{"formula": "H in place of one Al atom 4.0 Å below the Al-terminated Al3Ti(110) surface", "case": "H sits at the side of the vacancy, whose formation is included", "xc": "rev-vdW-DF2", "signed vertical distance of H above the clean slab's top atoms [angstrom]": -3.16, "H offset from the lattice site [angstrom]": 1.22, "minimum H–Ti interatomic distance [angstrom]": 1.94, "minimum H–Al interatomic distance [angstrom]": 2.09, "Bader charge on H [e]": -0.65, "maximum host-atom displacement Δr_max [angstrom]": 0.17}